Simulation summary

| crystal | space group | case | functional | electron affinity (EA) [eV] |
|---|---|---|---|---|
| Li3CuCl4 | R3m | (11-20) surface, 5.7 Å film | HISS | 1.77 |
| NaHS (11-20) surface | No. 160 | 11.1 Å thick film | HSE06 | 1.90 |